DFT results

r2SCAN run on HfPbS3 (Pnma, No. 62) finished: strongest infrared line = 152 cm-1, strongest infrared line's intensity = 1209 km/mol, total infrared intensity = 2674 km/mol, highest polar longitudinal frequency = 334 cm-1
r2SCAN and HSE06 run on TiMnLa2S6 (P2_1/c, No. 14) finished: strongest infrared line = 120 cm-1, strongest infrared line's intensity = 1252 km/mol, total infrared intensity = 10049 km/mol, highest polar longitudinal frequency = 392 cm-1